## Ti2MnFe (Fm-3m), (110) surface, slab thickness = 4.1 Å
PBEsol+DMFT results
largest local d moment surviving at long times in the paramagnet: 2.452 μ_B
largest instantaneous d-electron local moment: 2.929 μ_B

## Zr4MoIr3 (I4/mmm)
AM05 results
N(E) within ~0.4 eV of EF: 0.516 states/eV per atom

## Pt2SSe2Te (Pm)
MS0 results
N(E) within ~0.4 eV of EF: 0.230 states/eV per atom

## BaAgSb (I41md), (100) surface, slab thickness = 9.4 Å
PET-MAD-S 1.6 (machine-learned potential) results
specific surface energy: 0.80 J/m²

## Zr4Co7Ge3Si3 (R3m), V_Zr (q = 0) center (13-fold site), 34 atoms per supercell, pure elements as reference
r2SCAN+rVV10 results
remark: doubtful: it includes the strain energy of another functional's geometry
defect formation enthalpy ΔHf: 4.18 eV

## GeSbTe (Pnna), sheet, 2 layers
DFT (r2SCAN) results
E_vac − E_VBM: 5.19 eV

## Ag2CuInS4 (I-4), (100) surface, 8.4 Å film
HSEsol results
calculated bandgap energy: 0.00 eV

## Ni4Zn (R-3m), (10-11) surface, slab thickness = 4.3 Å
HISS results
calculated bandgap energy: 0.00 eV

## MnRuRhGe (F-43m)
AM05 results
N(E) within ~0.4 eV of EF: 0.551 states/eV per atom
electron spin polarization in an energy window around EF: 85.00 %
largest atomic spin magnetic moment: 3.318 μ_B

## Ti3Cr2C2N3 (R-3m)
PBEsol+DMFT results
largest local d moment surviving at long times in the paramagnet: 1.983 μ_B
largest instantaneous d-electron local moment: 2.574 μ_B

## ScPtNiGa (P-6m2), (11-20) surface, slab thickness = 10.4 Å
DFT (r2SCAN) results
specific surface energy: 1.63 J/m²

## Ba2AlTaO6 (Fm-3m), Ta_Al (q = 0) center, 40-atom host supercell
DFT (r2SCAN) results
remark: doubtful: the moment doesn't fit the electron count, so bands are partly filled on this k-mesh
net μ_spin per cell: 1.333 μ_B
largest atomic spin magnetic moment: 0.301 μ_B